## InGaZnO4 (amorphous, low density, 5.53 g/cm³), O atom (bonded to 2 Ga; 2.83 Å from the defect) at interstitial H (charge -1; as H on metal; nearest metals Ga at 1.5 Å, Ga at 2.5 Å, Ga at 2.6 Å, Zn at 3.2 Å and Ga at 3.4 Å)
LAK on r2SCAN geometries results
remark: such values missed their lab check; a learned potential made the glass; usually not the lowest form at this charge; includes a lasting rearrangement of the glass
¹⁷O quadrupolar coupling constant C_Q: -6.26 MHz

## H loss from cyclo[CH2CH2CH2CH2CH2CH2CH2CH2]* to the surface, giving cyclo[CH2CH2CH2CH2CH2CH2CH2CH]* + H*, on Ru(0001)
rev-vdW-DF2 results
remark: this method missed its lab check
intrinsic activation energy of the surface step, from the adsorbed reactant: 0.73 eV
E_TS − E(gas-phase reactant): -0.13 eV